Computed values

When TiNbNi2Zn2 (P-3m1, No. 164) is calculated with DFT (r2SCAN), the atomic volume is 13.4 Å³ per atom.
When Zn6SeTe5 (R3, No. 146) is calculated with DFT (PBEsol), the Debye characteristic temperature from elastic data is 228.8 K.
When D022 tantalum trialuminide is calculated with BEEF-vdW, the density of states within about 0.2 eV of the Fermi energy is 0.172 states/eV per atom and the average vF is 3.222 10⁵ m/s.
We ran BEEF-vdW on MnRh2Ga (Fm-3m) (+1.5% uniaxial strain along [001]) and found that its computed band-gap energy is 0.00 eV.
When HfTe (I41md, No. 109) is calculated with PET-OMat-S (machine-learned potential), the energy per atom referenced to the P-6m2 structure is 30.34 meV per atom.
When InSn (P4/mmm) is calculated with SCAN, the density of states within about 0.2 eV of the Fermi energy is 0.518 states/eV per atom.
We ran hybrid DFT (HSE06) on Cs2LiSb (F-43m, No. 216) (remark: without LO-TO splitting) and found that its highest Γ-point phonon frequency is 144 cm-1.
When In3AlAs4 (R3m, No. 160) is calculated with HISS, the computed Eg (direct) is 1.272 eV.
We ran DFT (r2SCAN) on AuAg2In (I-4m2, No. 119) and found that its density of states within about 0.2 eV of the Fermi energy is 0.273 states/eV per atom, its average vF is 13.57 10⁵ m/s, its Drude ħω_p (rms average over x, y and z) is 8.559 eV, its ωp (basal plane) is 8.326 eV, its unscreened plasma frequency along c is 9.007 eV and its mean ρ0 × λ over crystal directions is 9.302 10⁻¹⁶ Ω m².
We ran DFT (PBEsol) on LiThNSe (R-3m, No. 166) (+6.75% [11-20]/[1-100] shear strain) (remark: without LO-TO splitting) and found that its highest Γ-point phonon frequency is 558 cm-1.
When cubic perovskite strontium metasilicate (under uniaxial strain of +3% in the [110] direction) is calculated with LC-ωPBE, the computed Eg (direct) is 10.77 eV.
We ran DFT (PBEsol) on Mo4Ir3Pt (Cmm2, No. 35) and found that its density of states within about 0.2 eV of the Fermi energy is 0.559 states/eV per atom, its GH is 193.9 GPa, its E_Hill is 486.7 GPa, its Poisson's ratio (Voigt–Reuss–Hill average) is 0.255, its longitudinal sound speed in the polycrystalline material is 5.990 km s⁻¹ and its isotropic aggregate VS is 3.435 km s⁻¹.
When hexagonal vanadium diboride is calculated with r²SCAN+SOC, the density of states within about 0.2 eV of the Fermi energy is 0.382 states/eV per atom.
When CuPdZnGa (F-43m) is calculated with mBEEF, the density of states within about 0.2 eV of the Fermi energy is 0.264 states/eV per atom and the average vF is 12.18 10⁵ m/s.
We ran DFT (r2SCAN) on MgCu2SnSe3Te (Cm, No. 8) and found that its atomic volume is 25.4 Å³ per atom.
We ran hybrid DFT (HSE06) on TiIrCu2 (P4/nmm, No. 129) and found that its density of states within about 0.2 eV of the Fermi energy is 0.447 states/eV per atom.
When CuAl (Pmma, No. 51) is calculated with SOGGA, the density of states within about 0.4 eV of the Fermi energy is 0.217 states/eV per atom and the maximum phonon frequency at Γ (simulation cell) is 334.9 cm-1.
We ran B3LYP+SOC on Cd5ZnSe6 (P3m1, No. 156) (with the lattice vectors of Cd5ZnS6) and found that its computed band-gap energy is 1.95 eV.
We ran evGW0@r²SCAN on Na4SeS (P4/mmm, No. 123) and found that its computed band-gap energy is 4.25 eV.
We ran GFN1-xTB (tight binding) on GaAl3P3Sb (Cm, No. 8) (under uniaxial strain of -1% in the [010] direction) and found that its total energy per atom referenced to zero strain is 0.684 meV per atom and its axial stress under uniaxial loading (tensile positive) is -0.975 GPa.
We ran DFT (PBEsol) on La3In2 (Immm, No. 71) (ε_biax = -3.6% in the (010) plane, all other strains zero) and found that its min. optical phonon freq. at Γ (imag. as negative) is -41.77 cm-1.
We ran optB88-vdW on CsRbLi2Zn2O4 (C222) (+2% uniaxial strain along [001]) and found that its computed Eg (direct) is 2.480 eV.
We ran MS-PBEl on SrCaPt2Zn (Imm2, No. 44) and found that its density of states within about 0.2 eV of the Fermi energy is 0.417 states/eV per atom.
We ran HISS+SOC on Pb3Zn2S5 (R3m) and found that its computed Eg (direct) is 1.720 eV.